Simulation summary

transition-state theory on rev-vdW-DF2//r²SCAN+rVV10 predicts that the reaction AsH3(g) → AsH2* + H* (dissociative adsorption) at two bonded surface atoms (bare Si and bare Si) on Si(110) surface with all other surface sites capped by H (cell cross-section 1.25 nm² parallel to the surface) (remark: r2SCAN+rVV10 missed its lab check on barriers) has a log₁₀ of the first-order rate constant for reaction from the adsorbed state, in s⁻¹, at 800 °C of 11.3 and a log₁₀ of the first-order rate constant for reaction from the adsorbed state, in s⁻¹, at 1000 °C of 11.6.

transition-state theory on HSE06-D3(BJ)//r²SCAN+rVV10 predicts that the reaction O-H* + Si(nPr)(OMe)3 → O-Si(OMe)3* + C3H8 (first ligand exchange) on OH-covered a-SiO₂ with 4.1 OH nm⁻² (cell cross-section 1.45 nm² parallel to the surface) (remark: r2SCAN+rVV10 missed its lab check on barriers; one patch of a glass that a learned potential made) has a log₁₀ of the first-order rate constant for reaction from the adsorbed state, in s⁻¹, at 100 °C of -17.3, a log₁₀ of the first-order rate constant for reaction from the adsorbed state, in s⁻¹, at 200 °C of -10.9, a log₁₀ of the first-order rate constant for reaction from the adsorbed state, in s⁻¹, at 300 °C of -6.8 and a log₁₀ of the first-order rate constant for reaction from the adsorbed state, in s⁻¹, at 400 °C of -3.9.